Within transition-state theory on optB88-vdW//r2SCAN+rVV10 (no better than guessing on published processes), the initial uptake of bis(diethylamino)silane after the inhibitor aniline (100 Pa; a layer with a one-molecule gap in each cell wherever it stays) on bare W(110) versus amorphous Si3N4 with 4.3 NH2 and 4.3 NH per nm² (precursor at 10 Pa) (remark: r2SCAN+rVV10 missed its lab check on sticking probabilities; first steps on ideal surfaces, not a film's selectivity; one patch of a glass that a learned potential made; the slab has a lower form; this approach missed its lab check on selectivity; uptake on W(110) may be too high) is found to have a decadic logarithm of the uptake rate ratio r(W(110))/r(Si3N4) at 150 °C of 11.4, a decadic logarithm of the uptake rate ratio r(W(110))/r(Si3N4) at 250 °C of 10.7 and a decadic logarithm of the uptake rate ratio r(W(110))/r(Si3N4) at 350 °C of 10.1.